formula  case  theory  length of the newly formed Si–Cl bond in the product [Å]
Si(111), with one H on each top Si atom  etch step (*Si)3Si• + BCl3(g) → (*Si)3SiCl + BCl2(g) (the dangling bond taking Cl from BCl3), 1.15 nm² cell  r2SCAN+rVV10  2.09